First-principles data

Crystal & Space group & Method & Result \\
\hline
Ba15CaCu8O24 & C2 & harmonic phonons (r2SCAN+U, with PBEsol+U's Born charges) & lowest ω$_{opt}$(Γ) (r2SCAN+U, < 0 if imaginary) 73 cm⁻¹; highest Γ-point phonon frequency without LO-TO splitting (r2SCAN+U) 492 cm⁻¹; minimum phonon frequency over cell-doubling q-points calculated with r2SCAN+U (negative values indicate imaginary modes) 40 cm⁻¹; largest imaginary phonon frequency (r2SCAN+U, reported as negative, 0 if none) 0 cm⁻¹; maximum phonon frequency (r2SCAN+U) 529 cm⁻¹; average phonon frequency (r2SCAN+U) 230 cm⁻¹ \\
Cu$_2$InO$_4$ & I4$_1$/a & harmonic phonons (r2SCAN+U, with PBEsol+U's Born charges) & lowest ω$_{opt}$(Γ) (r2SCAN+U, < 0 if imaginary) 125 cm⁻¹; highest Γ-point phonon frequency without LO-TO splitting (r2SCAN+U) 674 cm⁻¹; minimum phonon frequency over cell-doubling q-points calculated with r2SCAN+U (negative values indicate imaginary modes) 70 cm⁻¹; largest imaginary phonon frequency (r2SCAN+U, reported as negative, 0 if none) 0 cm⁻¹; maximum phonon frequency (r2SCAN+U) 684 cm⁻¹; average phonon frequency (r2SCAN+U) 355 cm⁻¹ \\
Co2As2O5 & Pccn & harmonic phonons (r2SCAN+U, with PBEsol+U's Born charges) & lowest ω$_{opt}$(Γ) (r2SCAN+U, < 0 if imaginary) 53 cm⁻¹; highest Γ-point phonon frequency without LO-TO splitting (r2SCAN+U) 735 cm⁻¹; minimum phonon frequency over cell-doubling q-points calculated with r2SCAN+U (negative values indicate imaginary modes) 33 cm⁻¹; largest imaginary phonon frequency (r2SCAN+U, reported as negative, 0 if none) 0 cm⁻¹; maximum phonon frequency (r2SCAN+U) 738 cm⁻¹; average phonon frequency (r2SCAN+U) 317 cm⁻¹ \\
HfVO4 & P2/c & harmonic phonons (r2SCAN+U, with PBEsol+U's Born charges) & lowest ω$_{opt}$(Γ) (r2SCAN+U, < 0 if imaginary) 116 cm⁻¹; highest Γ-point phonon frequency without LO-TO splitting (r2SCAN+U) 792 cm⁻¹; minimum phonon frequency over cell-doubling q-points calculated with r2SCAN+U (negative values indicate imaginary modes) 82 cm⁻¹; largest imaginary phonon frequency (r2SCAN+U, reported as negative, 0 if none) 0 cm⁻¹; maximum phonon frequency (r2SCAN+U) 861 cm⁻¹; average phonon frequency (r2SCAN+U) 395 cm⁻¹ \\
Gd$_3$CuO$_6$ & P$\bar{1}$ & harmonic phonons (r2SCAN+U, with PBEsol's Born charges) & lowest ω$_{opt}$(Γ) (r2SCAN+U, < 0 if imaginary) 73 cm⁻¹; highest Γ-point phonon frequency without LO-TO splitting (r2SCAN+U) 629 cm⁻¹; minimum phonon frequency over cell-doubling q-points calculated with r2SCAN+U (negative values indicate imaginary modes) -34 cm⁻¹; largest imaginary phonon frequency (r2SCAN+U, reported as negative, 0 if none) -34 cm⁻¹; maximum phonon frequency (r2SCAN+U) 648 cm⁻¹ \\